Calculated properties

Crystal & Space group & Case & lab value & Theory & Remark & Surface formation energy [J m-2] \\
\hline
rhombohedral NaBiS$_{2}$ (sodium bismuth sulfide) & R$\bar{3}$m & (11$\bar{2}$0) facet, t$_{film}$ = 4.0 Å & - & DFT-LDA & doubtful: it includes the strain energy of another functional's geometry & 0.40 \\
Ru (0001) & - & t$_{film}$ = 12.9 Å & - & DFT-LDA & doubtful: it includes the strain energy of another functional's geometry & 3.31 \\
trigonal As1 Ga3 P2 (11$\bar{2}$0) & P3m1 & t$_{film}$ = 7.8 Å & - & PET-OMat-S (machine-learned potential) & - & 0.65 \\
L12 Ni$_{3}$Fe (111) & - & t$_{film}$ = 4.0 Å & - & EAM (force field) & - & 1.74 \\
cubic GaN (110) & - & t$_{film}$ = 4.8 Å & - & DFT (PBE) & - & 1.77 \\
AuInSn & R-3m & (11-20) surface, 7.0 Å film & - & DFT (PBE) & doubtful: it includes the strain energy of another functional's geometry & 0.49 \\
trigonal YCuTe$_{2}$ (yttrium copper telluride) & P3m1 & (11$\bar{2}$0) facet, t$_{film}$ = 4.3 Å & - & PET-OMat-S (machine-learned potential) & - & 0.34 \\
Ba3Al2Si2 & Immm & (100) surface, 8.5 Å film & - & DFT (PBE) & doubtful: it includes the strain energy of another functional's geometry & 0.73 \\
orthorhombic MnNi$_{2}$Ge$_{2}$ (manganese nickel germanide) & Cmcm & (001) facet, t$_{film}$ = 4.8 Å & - & DFT (PBE) & doubtful: it includes the strain energy of another functional's geometry & 0.85 \\
monoclinic intermetallic Pd$_{2}$Ni$_{5}$ (100) & C2/m & t$_{film}$ = 8.0 Å & - & DFT-LDA & doubtful: it includes the strain energy of another functional's geometry & 2.95 \\
trigonal MgBe$_{2}$As$_{2}$ (magnesium beryllium arsenide) & P$\bar{3}$m1 & (11$\bar{2}$0) facet, t$_{film}$ = 15.1 Å & - & DFT (PBEsol) & - & 0.81 \\
Cu (111) & - & t$_{film}$ = 16.5 Å & Cu (Fm-3m): mean surface energy = 1.67 J/m² (solid-vapour, used for boundary data at 1065 C) & PET-OMat-S (machine-learned potential) & - & 1.42 \\
θ-TaN & P-6m2 & (11-20) surface, 4.4 Å film & - & WC & doubtful: it includes the strain energy of another functional's geometry & 3.62 \\
orthorhombic ordered CdSe$_{0.5}$S$_{0.5}$ (100) & Pmn2$_{1}$ & t$_{film}$ = 6.4 Å & - & RPBE & doubtful: it includes the strain energy of another functional's geometry & 0.24 \\
tetragonal Bi$_{2}$NbVO$_{8}$ (bismuth niobium vanadium oxide) & I$\bar{4}$m2 & (100) facet, t$_{film}$ = 11.1 Å & - & PET-MAD-S 1.6+D3(BJ) (machine-learned potential) & - & 0.53 \\
ScGaN2 & P3m1 & (11-20) surface, 8.4 Å film & - & DFT (PBEsol) & - & 1.45 \\
rhombohedral C3 N1 Ti4 (11$\bar{2}$0) & R$\bar{3}$m & t$_{film}$ = 4.6 Å & - & r2SCAN meta-GGA & doubtful: it includes the strain energy of another functional's geometry & 3.84 \\
monoclinic MgV$_{2}$O$_{6}$ (magnesium vanadium oxide) & C2/m & (010) facet, t$_{film}$ = 3.5 Å & - & r2SCAN meta-GGA & - & 0.44 \\
2H-Ag (0001) & - & t$_{film}$ = 9.5 Å & Ag (Fm-3m): mean surface energy = 1.14 J/m² (crystal-vapour) & MS2 & doubtful: it includes the strain energy of another functional's geometry & 1.02 \\
B27 TiSi (001) & - & t$_{film}$ = 12.5 Å & - & WC & doubtful: it includes the strain energy of another functional's geometry & 2.65 \\
orthorhombic TiGaSb (titanium gallium antimonide) & Fdd2 & (100) facet, t$_{film}$ = 3.9 Å & - & rev-vdW-DF2 & doubtful: it includes the strain energy of another functional's geometry & 1.21 \\
rhombohedral ordered SnS$_{0.5}$Te$_{0.5}$ (11$\bar{2}$0) & R$\bar{3}$m & t$_{film}$ = 6.4 Å & - & DFT (PBE) & doubtful: it includes the strain energy of another functional's geometry & 0.39 \\
tetragonal intermetallic TiAl$_{2}$ (001) & I4$_{1}$/amd & t$_{film}$ = 6.0 Å & - & DFT-LDA & doubtful: it includes the strain energy of another functional's geometry & 1.83 \\
alpha-CdSO4 & Pmn21 & (100) surface, 13.0 Å film & - & DFT (PBE) & doubtful: it includes the strain energy of another functional's geometry & 0.30 \\
orthorhombic PdNiGaAs (palladium nickel gallium arsenide) & Pmn2$_{1}$ & (100) facet, t$_{film}$ = 5.2 Å & - & r2SCAN+rVV10 & doubtful: it includes the strain energy of another functional's geometry & 1.49 \\
L10 NiFe & P4/mmm & (101) surface, 10.1 Å film & - & PET-OMat-S (machine-learned potential) & - & 2.15 \\
wurtzite GaSb & P63mc & (10-10) surface, 11.2 Å film & - & DFT (PBEsol) & - & 0.47 \\
Ga2AlNAs2 & Imm2 & (010) surface, 7.7 Å film & - & PBE+D3 & doubtful: it includes the strain energy of another functional's geometry & 0.72 \\
orthorhombic Ge1 Ni1 Pd1 Si1 (100) & Pmn2$_{1}$ & t$_{film}$ = 10.0 Å & - & r2SCAN meta-GGA & - & 1.39 \\
orthorhombic ordered Mg$_{0.25}$Cd$_{0.25}$Zn$_{0.5}$O (010) & Amm2 & t$_{film}$ = 11.8 Å & - & DFT (PBEsol) & - & 2.44 \\
monoclinic Ge1 N2 O1 Si1 (001) & P2$_{1}$ & t$_{film}$ = 4.8 Å & - & DFT (PBE) & doubtful: it includes the strain energy of another functional's geometry & 1.46 \\
InSb (indium antimonide) & - & (110) facet, t$_{film}$ = 7.0 Å & - & PET-MAD-S 1.6 (machine-learned potential) & - & 0.50 \\